{"compound": "InGaZnO₄ in the amorphous state", "system": "O atom (bonded to 1 In, 1 Ga and 2 Zn; 2.76 Å from the defect) at an O vacancy (charge 0; the missing O was bonded to 1 In, 1 Ga and 2 Zn; nearest metals In at 1.7 Å, Zn at 1.9 Å, Zn at 2.1 Å, Ga at 2.6 Å and In at 3.3 Å)", "method": "HSE06 on r²SCAN geometries", "remark": "such values missed their lab check; a learned potential made the glass", "¹⁷O quadrupolar coupling constant C_Q [MHz]": -3.63}